Calculated properties

Within r2SCAN+rVV10, Na3BeCl5 (sodium beryllium chloride) (Fm-3m) is found to have a formation energy of -1.91 eV per atom.
Within GGA-PBE, chromium heminitride (Cr2N) (Pnnm) is found to have a magnetic moment of 0.00 μB per atom.
K2HfO3 (potassium hafnium oxide) (P63/mcm) was studied in r²SCAN, where its density equals 5.58 g/cm³, its energy above competing phases equals -25 meV/atom and its cohesive energy equals 5.49 eV/atom.
K3Ag2O4 (potassium silver oxide) (C2/m) was studied in HSE, where its magnetic moment equals 0.00 μB per atom.
Within r2SCAN+U, FeAlO(PO4) (P21/c) (remark: the magnetic order is undecided) is found to have a largest atomic moment of 3.41 μB, a magnetisation of 0.00 T and a lead of parallel spins over the best other order of 0.0 meV per magnetic atom.
Within Boltzmann equation in r2SCAN+rVV10, NdBi2O4Cl (P4/mmm) (temperature: 300) is found to have a mean lattice thermal conductivity at 300 K by the Boltzmann equation in r2SCAN of 7.25 W/(m K), a lattice thermal conductivity in its worst direction at 300 K by the Boltzmann equation in r2SCAN of 1.58 W/(m K), a ratio of the best direction's lattice thermal conductivity to the worst's at 300 K by the Boltzmann equation in r2SCAN of 6.40, a mean width of the phonons, as a share of their frequency, at 300 K by the Boltzmann equation in r2SCAN of 2.6 % and a share of the lattice thermal conductivity that is tunnelling between modes at 300 K by the Boltzmann equation in r2SCAN of 3 %.
Within r2SCAN+rVV10, NiMnI2 (nickel manganese iodide) (R3m) is found to have a density of 5.49 g/cm³, an energy above competing phases of 311 meV/atom and a cohesive energy of 3.12 eV/atom.
Cs2HgGeO4 (C2) was studied in r2SCANh, where its magnetic moment equals 0.00 μB per atom.
Within HSE, SiOBr2 (P-4) is found to have a calculated least direct gap of 5.97 eV.
LaCuPb (P63/mmc) was studied in r²SCAN, where its formation energy equals -0.53 eV per atom.
Within r2SCAN+rVV10, Th2Os2I (thorium osmium iodide) (P63/mmc) is found to have a magnetic moment of 0.04 μB per atom.
Within r²SCAN, Cs4CuAlTe4 (cesium copper aluminum telluride) (I222) is found to have a volume of 42.9 Å³ per atom.